{"formula": "Sr2HfZn", "sg": "I4/mmm", "xc": "r²SCAN", "density [g/cm³]": 5.49, "energy above competing phases [meV/atom]": 755, "cohesive energy [eV/atom]": 2.23, "states at Fermi level [per eV per atom]": 0.75}
{"formula": "tetragonal BaCoS2", "xc": "r²SCAN", "density [g/cm³]": 4.69, "cohesive energy [eV/atom]": 4.58, "states at Fermi level [per eV per atom]": 0.197}
{"formula": "silver niobium oxide (Ag2NbO3)", "sg": "P-3", "xc": "r²SCAN", "density [g/cm³]": 6.85, "energy above competing phases [meV/atom]": 21, "cohesive energy [eV/atom]": 5.17, "states at Fermi level [per eV per atom]": 0.06}
{"formula": "magnesium vanadium selenide (MgV2Se3)", "sg": "P63/mcm", "xc": "r²SCAN+rVV10", "density [g/cm³]": 5.32, "energy above competing phases [meV/atom]": 18, "cohesive energy [eV/atom]": 4.48}
{"formula": "Zn3Fe2Al4Te12", "sg": "I-42m", "xc": "r²SCAN", "density [g/cm³]": 5.05, "energy above competing phases [meV/atom]": 36, "cohesive energy [eV/atom]": 3.07}
{"formula": "Li2AuSiO4", "sg": "C2/c", "xc": "r²SCAN", "density [g/cm³]": 5.59, "energy above competing phases [meV/atom]": 99, "cohesive energy [eV/atom]": 4.81}
{"formula": "vanadium nickel antimonide (V2NiSb2)", "sg": "P-6m2", "xc": "r²SCAN", "density [g/cm³]": 7.51, "energy above competing phases [meV/atom]": 41, "cohesive energy [eV/atom]": 4.04, "states at Fermi level [per eV per atom]": 0.15}
{"formula": "AgAu6Zn2Al intermetallic", "sg": "P4mm", "xc": "r²SCAN+rVV10", "density [g/cm³]": 14.87, "energy above competing phases [meV/atom]": 15, "cohesive energy [eV/atom]": 3.51, "states at Fermi level [per eV per atom]": 0.25}
{"formula": "Al2B3O7(OH)", "sg": "Fmm2", "xc": "r²SCAN", "density [g/cm³]": 3.61, "energy above competing phases [meV/atom]": 61, "cohesive energy [eV/atom]": 6.26}
{"formula": "CuFe(CO3)2", "sg": "P21", "xc": "r²SCAN+U+rVV10", "density [g/cm³]": 3.96, "energy above competing phases [meV/atom]": 67}
{"formula": "tin oxide (Sn3O5)", "sg": "C2/c", "xc": "r²SCAN+rVV10", "density [g/cm³]": 6.40, "energy above competing phases [meV/atom]": 17, "cohesive energy [eV/atom]": 4.89}
{"formula": "magnesium beryllium hydride (MgBeH4)", "sg": "Pnma", "xc": "r²SCAN", "density [g/cm³]": 1.14, "energy above competing phases [meV/atom]": 13, "cohesive energy [eV/atom]": 2.64}
{"formula": "YZrAsS5", "sg": "P63mc", "xc": "r²SCAN+rVV10", "density [g/cm³]": 3.77, "energy above competing phases [meV/atom]": 138, "cohesive energy [eV/atom]": 4.97}
{"formula": "calcium niobium oxide (Ca3NbO6)", "sg": "R-3", "xc": "r²SCAN", "density [g/cm³]": 3.58, "energy above competing phases [meV/atom]": 99, "cohesive energy [eV/atom]": 5.95, "states at Fermi level [per eV per atom]": 0.75}
{"formula": "Cr4MnFe2 intermetallic", "sg": "I4/mmm", "xc": "r²SCAN", "density [g/cm³]": 6.90, "energy above competing phases [meV/atom]": 255, "cohesive energy [eV/atom]": 3.53, "states at Fermi level [per eV per atom]": 0.59}
{"formula": "TiTe", "sg": "P63/mmc", "xc": "r²SCAN+rVV10", "density [g/cm³]": 6.42, "energy above competing phases [meV/atom]": 51, "cohesive energy [eV/atom]": 4.49, "states at Fermi level [per eV per atom]": 0.41}
{"formula": "tantalum palladium carbide (Ta6PdC5)", "sg": "P63/mmc", "xc": "r²SCAN", "density [g/cm³]": 14.26, "energy above competing phases [meV/atom]": 41, "cohesive energy [eV/atom]": 8.13, "states at Fermi level [per eV per atom]": 0.27}
{"formula": "copper oxide (Cu4O)", "sg": "P2/m", "xc": "r²SCAN", "density [g/cm³]": 8.03, "cohesive energy [eV/atom]": 3.95, "states at Fermi level [per eV per atom]": 0.255}
{"formula": "Sr(OH)2", "sg": "Aea2", "xc": "r²SCAN", "density [g/cm³]": 3.30, "energy above competing phases [meV/atom]": 99, "cohesive energy [eV/atom]": 4.30}
{"formula": "Ti3Mn3GeSi2", "sg": "P-6", "xc": "r²SCAN", "density [g/cm³]": 5.54, "energy above competing phases [meV/atom]": 0, "cohesive energy [eV/atom]": 4.75, "states at Fermi level [per eV per atom]": 0.45}
{"formula": "Ni3(AsO4)2", "sg": "R-3m", "xc": "r²SCAN+U", "density [g/cm³]": 5.54, "energy above competing phases [meV/atom]": 29, "lab value": "Ni3(AsO4)2 (xanthiosite, P21/c): density 5.388 g/cm³ (X-ray density)"}
{"formula": "tungsten molybdenum nitride (WMo3N8)", "sg": "P-6m2", "xc": "r²SCAN", "density [g/cm³]": 8.54, "energy above competing phases [meV/atom]": 49, "cohesive energy [eV/atom]": 5.66}
{"formula": "chalcopyrite ZnGeP2", "xc": "r²SCAN", "density [g/cm³]": 4.17, "energy above competing phases [meV/atom]": -40, "cohesive energy [eV/atom]": 3.32, "lab value": "density 4.17 g/cm³ (chalcopyrite)"}
{"formula": "lithium indium selenide (LiInSe2)", "sg": "Pmc21", "xc": "r²SCAN", "density [g/cm³]": 4.41, "cohesive energy [eV/atom]": 3.31, "lab value": "LiInSe2 (orthorhombic, Pna21): density 4.47 g/cm³"}
{"formula": "lanthanum vanadium fluoride (LaVF7)", "sg": "P21", "xc": "r²SCAN+U+rVV10", "density [g/cm³]": 4.16, "energy above competing phases [meV/atom]": 16}
{"formula": "niobium nitride (Nb5N4)", "sg": "R-3m", "xc": "r²SCAN", "density [g/cm³]": 8.19, "energy above competing phases [meV/atom]": 153, "cohesive energy [eV/atom]": 6.79, "states at Fermi level [per eV per atom]": 0.64}
{"formula": "strontium manganese tungsten oxide (SrMnWO6)", "sg": "P-1", "xc": "r²SCAN+U", "density [g/cm³]": 5.59, "energy above competing phases [meV/atom]": 54}
{"formula": "Y2Ti3Ni intermetallic", "sg": "R-3m", "xc": "r²SCAN", "density [g/cm³]": 5.21, "energy above competing phases [meV/atom]": 226, "cohesive energy [eV/atom]": 4.42, "states at Fermi level [per eV per atom]": 1.24}
{"formula": "yttrium ruthenium telluride (Y4RuTe)", "sg": "Pnma", "xc": "r²SCAN", "density [g/cm³]": 6.05, "energy above competing phases [meV/atom]": 16, "cohesive energy [eV/atom]": 4.88, "states at Fermi level [per eV per atom]": 0.68}
{"formula": "tetragonal MnCuAs", "xc": "r²SCAN+rVV10", "density [g/cm³]": 7.23, "energy above competing phases [meV/atom]": 132, "cohesive energy [eV/atom]": 3.73, "states at Fermi level [per eV per atom]": 0.47}
{"formula": "Co2B6O9ClF2(NO3)", "sg": "R-3", "xc": "r²SCAN+U+rVV10", "density [g/cm³]": 3.13, "energy above competing phases [meV/atom]": 46}
{"formula": "V2O5", "sg": "Pnma", "xc": "r²SCAN+U+rVV10", "density [g/cm³]": 3.55, "energy above competing phases [meV/atom]": 24, "lab value": "V2O5 (rhombic, Pmmn): density 3.357 g/cm³ (291 K)"}